DFT results

According to r²SCAN, CuGa2Mg4Zn (#166) has a formation energy of -0.09 eV/atom.
At the r²SCAN level, Au2Ge2Sc3Zn2 (#8) shows a formation energy of -0.68 eV/atom.
According to SevenNet-0 (machine-learned potential), C10H4F2O2S (#62) (remark: doubtful: it includes the strain energy of another functional's geometry) has a formation energy of -0.31 eV/atom.
At the r2SCAN+D3(BJ) level, C18H10F2N2S4 (P-1) shows a formation energy of -0.11 eV/atom.
According to MACE-MPA-0 (machine-learned potential), NaSrHfNbO6 (P4/nmm) has a formation energy of -3.03 eV/atom.
According to PET-MAD-S 1.6 (machine-learned potential), Ag2Ga2S5Zn (#8) has a formation energy of -0.70 eV/atom.
At the GGA-PBEsol level, BeSeTe3Zn3 (#38) shows a formation energy of -0.44 eV/atom.
At the GGA-PBEsol level, HgPbSe (P4/nmm) shows a formation energy of -0.33 eV/atom.